Computed values

crystal, symmetry, system, functional, biaxial modulus in the linear elastic regime [GPa]
TiSi2, Fddd, "C54 structure, axes b < a < c, in biaxial tension in (100), equal strains in the plane, free along its normal", DFT-r2SCAN, 467
gallium(III) arsenide, No. 216, "(100) biaxial tension, equal in-plane strains, zero out-of-plane normal stress", DFT-r2SCAN, 123
elemental silicon, No. 227, "(110) biaxial tension, equal in-plane strains, zero out-of-plane normal stress", DFT-r2SCAN, 223